Calculated properties

Q: What does r²SCAN give for tetragonal Ga5RhTi (space group P4/mmm, No. 123)?
A: The formation energy per atom is -0.46 eV atom⁻¹.

Q: What does r²SCAN give for tetragonal AgMgCa2N (space group P4/mmm, No. 123)?
A: The formation energy per atom is -0.55 eV atom⁻¹.

Task: estimate the r2SCAN+U result for FePO4 (space group P-1).
Answer: formation energy per atom -2.20 eV atom⁻¹
As measured, FePO4 (phase not stated) has a formation enthalpy of -1297.5 kJ/mol (298 K).

Q: What does r2SCAN+rVV10 give for monoclinic TiCs3S3 (space group P2_1/c, No. 14)?
A: The formation energy per atom is -1.55 eV atom⁻¹.

Q: What does r²SCAN give for orthorhombic Ir3Ca2Ge4 (space group Cmce, No. 64)?
A: The formation energy per atom is -0.61 eV atom⁻¹.

Q: What does r2SCAN+rVV10 give for triclinic CoK4P2S8 (space group P-1, No. 2)?
A: The formation energy per atom is -0.96 eV atom⁻¹.

Task: estimate the r²SCAN result for tetragonal ordered BaIn1.5Ga2.5 (space group P-4m2, No. 115).
Answer: formation energy per atom -0.48 eV atom⁻¹

Task: estimate the r²SCAN result for orthorhombic ordered Ta0.5Nb0.5W3 (space group Cmmm, No. 65).
Answer: formation energy per atom -0.07 eV atom⁻¹